hexagonal CaPdIn in P-62m, no. 189 | r2SCAN meta-GGA | imaginary dielectric function ε_2 (interband only) at 0.5 eV: 76 | imaginary dielectric function ε_2 (interband only) at 0.75 eV: 45 | imaginary dielectric function ε_2 (interband only) at 1 eV: 33 | imaginary dielectric function ε_2 (interband only) at 1.25 eV: 27 | imaginary dielectric function ε_2 (interband only) at 1.5 eV: 19 | imaginary dielectric function ε_2 (interband only) at 2 eV: 9.9
Ba2Au4In3Ge in P-4m2 | r2SCAN meta-GGA | imaginary dielectric function ε_2 (interband only) at 0.5 eV: 79 | imaginary dielectric function ε_2 (interband only) at 0.75 eV: 55 | imaginary dielectric function ε_2 (interband only) at 1 eV: 37 | imaginary dielectric function ε_2 (interband only) at 1.25 eV: 32 | imaginary dielectric function ε_2 (interband only) at 1.5 eV: 25 | imaginary dielectric function ε_2 (interband only) at 2 eV: 15
tetragonal Sc5Au2Sb in I4/mcm, no. 140 | r2SCAN meta-GGA | imaginary dielectric function ε_2 (interband only) at 0.5 eV: 45 | imaginary dielectric function ε_2 (interband only) at 0.75 eV: 48 | imaginary dielectric function ε_2 (interband only) at 1 eV: 39 | imaginary dielectric function ε_2 (interband only) at 1.25 eV: 27 | imaginary dielectric function ε_2 (interband only) at 1.5 eV: 19 | imaginary dielectric function ε_2 (interband only) at 2 eV: 14
tetragonal BaAg2BiSb in P4/nmm, no. 129 | r2SCAN+rVV10 | imaginary dielectric function ε_2 (interband only) at 0.5 eV: 19 | imaginary dielectric function ε_2 (interband only) at 0.75 eV: 22 | imaginary dielectric function ε_2 (interband only) at 1 eV: 11 | imaginary dielectric function ε_2 (interband only) at 1.25 eV: 7.0 | imaginary dielectric function ε_2 (interband only) at 1.5 eV: 5.5 | imaginary dielectric function ε_2 (interband only) at 2 eV: 12
Sc3Rh2IrSn3 in P-62m | r2SCAN meta-GGA | imaginary dielectric function ε_2 (interband only) at 3 eV: 16 | imaginary dielectric function ε_2 (interband only) at 5 eV: 10
tetragonal Ti8AgZn3 in P4/mmm, no. 123 | r2SCAN meta-GGA | imaginary dielectric function ε_2 (interband only) at 3 eV: 11 | imaginary dielectric function ε_2 (interband only) at 5 eV: 5.0
rhombohedral NaAmS2 in R-3m, no. 166 | r2SCAN meta-GGA | imaginary dielectric function ε_2 (interband only) at 3 eV: 2.8 | imaginary dielectric function ε_2 (interband only) at 5 eV: 4.9
hexagonal ThIrAl in P-62m, no. 189 | r2SCAN meta-GGA | imaginary dielectric function ε_2 (interband only) at 3 eV: 16 | imaginary dielectric function ε_2 (interband only) at 5 eV: 12
La6Au3N2 in I4/mmm | r2SCAN meta-GGA | imaginary dielectric function ε_2 (interband only) at 0.5 eV: 64 | imaginary dielectric function ε_2 (interband only) at 0.75 eV: 43 | imaginary dielectric function ε_2 (interband only) at 1 eV: 30 | imaginary dielectric function ε_2 (interband only) at 1.25 eV: 19 | imaginary dielectric function ε_2 (interband only) at 1.5 eV: 12 | imaginary dielectric function ε_2 (interband only) at 2 eV: 8.6
Pd2Pt5P2 in P-1 | r2SCAN meta-GGA | imaginary dielectric function ε_2 (interband only) at 3 eV: 14 | imaginary dielectric function ε_2 (interband only) at 5 eV: 7.8
orthorhombic Ce2YN3 in Immm, no. 71 | r2SCAN meta-GGA | imaginary dielectric function ε_2 (interband only) at 3 eV: 4.4 | imaginary dielectric function ε_2 (interband only) at 5 eV: 4.7
orthorhombic PrOs2B2 in Fddd, no. 70 | r2SCAN meta-GGA | imaginary dielectric function ε_2 (interband only) at 0.5 eV: 39 | imaginary dielectric function ε_2 (interband only) at 0.75 eV: 23 | imaginary dielectric function ε_2 (interband only) at 1 eV: 21 | imaginary dielectric function ε_2 (interband only) at 1.25 eV: 19 | imaginary dielectric function ε_2 (interband only) at 1.5 eV: 21 | imaginary dielectric function ε_2 (interband only) at 2 eV: 23
orthorhombic Zr3TaC4 in Cmmm, no. 65 | r2SCAN meta-GGA | imaginary dielectric function ε_2 (interband only) at 0.5 eV: 8.7 | imaginary dielectric function ε_2 (interband only) at 0.75 eV: 8.0 | imaginary dielectric function ε_2 (interband only) at 1 eV: 6.4 | imaginary dielectric function ε_2 (interband only) at 1.25 eV: 5.8 | imaginary dielectric function ε_2 (interband only) at 1.5 eV: 5.9 | imaginary dielectric function ε_2 (interband only) at 2 eV: 10
hexagonal dicalcium stannide in P63/mmc, no. 194 | r2SCAN meta-GGA | imaginary dielectric function ε_2 (interband only) at 0.5 eV: 0.65 | imaginary dielectric function ε_2 (interband only) at 0.75 eV: 1.5 | imaginary dielectric function ε_2 (interband only) at 1 eV: 3.1 | imaginary dielectric function ε_2 (interband only) at 1.25 eV: 7.0 | imaginary dielectric function ε_2 (interband only) at 1.5 eV: 11 | imaginary dielectric function ε_2 (interband only) at 2 eV: 27
orthorhombic Ca6Ag2Ga in Fmmm, no. 69 | r2SCAN meta-GGA | imaginary dielectric function ε_2 (interband only) at 0.5 eV: 134 | imaginary dielectric function ε_2 (interband only) at 0.75 eV: 40 | imaginary dielectric function ε_2 (interband only) at 1 eV: 20 | imaginary dielectric function ε_2 (interband only) at 1.25 eV: 17 | imaginary dielectric function ε_2 (interband only) at 1.5 eV: 17 | imaginary dielectric function ε_2 (interband only) at 2 eV: 5.4
tetragonal Ca2Sn3 in P4/mbm, no. 127 | r2SCAN meta-GGA | imaginary dielectric function ε_2 (interband only) at 3 eV: 14 | imaginary dielectric function ε_2 (interband only) at 5 eV: 5.6
orthorhombic Sr3Au2In9 in Immm, no. 71 | r2SCAN meta-GGA | imaginary dielectric function ε_2 (interband only) at 0.5 eV: 68 | imaginary dielectric function ε_2 (interband only) at 0.75 eV: 63 | imaginary dielectric function ε_2 (interband only) at 1 eV: 47 | imaginary dielectric function ε_2 (interband only) at 1.25 eV: 35 | imaginary dielectric function ε_2 (interband only) at 1.5 eV: 31 | imaginary dielectric function ε_2 (interband only) at 2 eV: 24
monoclinic SrAg3Al3 in P21/m, no. 11 | r2SCAN meta-GGA | imaginary dielectric function ε_2 (interband only) at 3 eV: 12 | imaginary dielectric function ε_2 (interband only) at 5 eV: 3.5
rhombohedral SrMg2Ga4Al in R-3m, no. 166 | r2SCAN meta-GGA | imaginary dielectric function ε_2 (interband only) at 3 eV: 11 | imaginary dielectric function ε_2 (interband only) at 5 eV: 2.9
cubic AgPd2S4 in Fd-3m, no. 227 | r2SCAN meta-GGA | imaginary dielectric function ε_2 (interband only) at 0.5 eV: 28 | imaginary dielectric function ε_2 (interband only) at 0.75 eV: 9.3 | imaginary dielectric function ε_2 (interband only) at 1 eV: 4.2 | imaginary dielectric function ε_2 (interband only) at 1.25 eV: 9.4 | imaginary dielectric function ε_2 (interband only) at 1.5 eV: 19 | imaginary dielectric function ε_2 (interband only) at 2 eV: 19
orthorhombic Y6IrCu2 in Immm, no. 71 | r2SCAN meta-GGA | imaginary dielectric function ε_2 (interband only) at 3 eV: 10 | imaginary dielectric function ε_2 (interband only) at 5 eV: 6.2
Ca2Ag in C2/m | r2SCAN meta-GGA | imaginary dielectric function ε_2 (interband only) at 0.5 eV: 80 | imaginary dielectric function ε_2 (interband only) at 0.75 eV: 49 | imaginary dielectric function ε_2 (interband only) at 1 eV: 26 | imaginary dielectric function ε_2 (interband only) at 1.25 eV: 13 | imaginary dielectric function ε_2 (interband only) at 1.5 eV: 9.8 | imaginary dielectric function ε_2 (interband only) at 2 eV: 4.6
orthorhombic ZrTi2O in Cmmm, no. 65 | r2SCAN meta-GGA | imaginary dielectric function ε_2 (interband only) at 0.5 eV: 35 | imaginary dielectric function ε_2 (interband only) at 0.75 eV: 29 | imaginary dielectric function ε_2 (interband only) at 1 eV: 27 | imaginary dielectric function ε_2 (interband only) at 1.25 eV: 29 | imaginary dielectric function ε_2 (interband only) at 1.5 eV: 29 | imaginary dielectric function ε_2 (interband only) at 2 eV: 25
orthorhombic SrCaCu in Cmcm, no. 63 | r2SCAN meta-GGA | imaginary dielectric function ε_2 (interband only) at 0.5 eV: 68 | imaginary dielectric function ε_2 (interband only) at 0.75 eV: 31 | imaginary dielectric function ε_2 (interband only) at 1 eV: 21 | imaginary dielectric function ε_2 (interband only) at 1.25 eV: 15 | imaginary dielectric function ε_2 (interband only) at 1.5 eV: 12 | imaginary dielectric function ε_2 (interband only) at 2 eV: 6.5
tetragonal Mg2Pd9Sb in P4/mmm, no. 123 | r2SCAN meta-GGA | imaginary dielectric function ε_2 (interband only) at 3 eV: 11 | imaginary dielectric function ε_2 (interband only) at 5 eV: 5.6
Sc4MgZn5 in P4/mmm | r2SCAN meta-GGA | imaginary dielectric function ε_2 (interband only) at 3 eV: 11 | imaginary dielectric function ε_2 (interband only) at 5 eV: 6.5
tetragonal ScMnCu4Al2 in P4/mmm, no. 123 | r2SCAN meta-GGA | imaginary dielectric function ε_2 (interband only) at 3 eV: 11 | imaginary dielectric function ε_2 (interband only) at 5 eV: 8.9
tetragonal MgPtIn4 in I4/mcm, no. 140 | r2SCAN meta-GGA | imaginary dielectric function ε_2 (interband only) at 0.5 eV: 106 | imaginary dielectric function ε_2 (interband only) at 0.75 eV: 52 | imaginary dielectric function ε_2 (interband only) at 1 eV: 35 | imaginary dielectric function ε_2 (interband only) at 1.25 eV: 25 | imaginary dielectric function ε_2 (interband only) at 1.5 eV: 26 | imaginary dielectric function ε_2 (interband only) at 2 eV: 32
tetragonal La2Au3Zn4Al in P-4m2, no. 115 | r2SCAN meta-GGA | imaginary dielectric function ε_2 (interband only) at 3 eV: 8.8 | imaginary dielectric function ε_2 (interband only) at 5 eV: 8.3
SrPdZn4 in Pmma | r2SCAN meta-GGA | imaginary dielectric function ε_2 (interband only) at 0.5 eV: 90 | imaginary dielectric function ε_2 (interband only) at 0.75 eV: 56 | imaginary dielectric function ε_2 (interband only) at 1 eV: 43 | imaginary dielectric function ε_2 (interband only) at 1.25 eV: 29 | imaginary dielectric function ε_2 (interband only) at 1.5 eV: 17 | imaginary dielectric function ε_2 (interband only) at 2 eV: 9.7
hexagonal HfNiCuAl in P63mc, no. 186 | r2SCAN meta-GGA | imaginary dielectric function ε_2 (interband only) at 3 eV: 18 | imaginary dielectric function ε_2 (interband only) at 5 eV: 9.9
orthorhombic TaW2Mo in Pmmm, no. 47 | r2SCAN meta-GGA | imaginary dielectric function ε_2 (interband only) at 3 eV: 22 | imaginary dielectric function ε_2 (interband only) at 5 eV: 21